Simulation summary

compound; symmetry; case; functional; result
ordered Mg₀.₅Hg₀.₅Te; I4̄2d; P = 2 GPa; HSE06; lowest zone-centre optic mode frequency (negative when imaginary) 25.18 cm-1
RbCsHCl; R3m; -; PBEsol; ΔHf -1.1 eV/atom
BaSrCu; I4mm; -; PET-MAD-S 1.6 (machine-learned potential); ΔHf 0.1 eV/atom
Nb₂Cu₄TlKS₈; Pm; -; r2SCAN; theoretical bandgap energy 1.7 eV
AuLa₃S₆; P1̄; under biaxial strain of -3.6% in the (001) plane, other dimensions fixed; r²SCAN+SOC; theoretical min. direct gap 1.341 eV
GaFe₇; I4/mmm; -1.5% biaxial strain parallel to (110); r2SCAN; perpendicular strain ε⊥ along the (110) normal 2.277 %
Ti₂HfS₆; P3̄1m; -1.5% biaxial strain parallel to (0001); rVV10; "ΔE vs. the undeformed cell 4.957 meV atom⁻¹; ⟨σ∥⟩ (tension positive) -2.632 GPa"
α-CaF₂; -; +3% biaxial strain parallel to (110); PBEsol; "ΔE vs. the undeformed cell 10.21 meV atom⁻¹; ⟨σ∥⟩ (tension positive) 3.937 GPa"
ZrLi₂Na₂O₄; C2/m; -; RPA@r²SCAN; ΔHf -2.5 eV/atom
Ti3WAl4; C2; -; BEEF-vdW; mean density of states in a window of roughly ±0.2 eV centred on EF 0.845 states/eV per atom
Sr4Te3; R-3m; -2% uniaxial strain along [11-20]; r2SCAN; lowest zone-centre optic mode frequency (negative when imaginary) 37.63 cm-1
ordered Sc₀.₅In₀.₅N; R3m; -; rSCAN; hole effective mass (harmonic mean over directions) 0.921 m0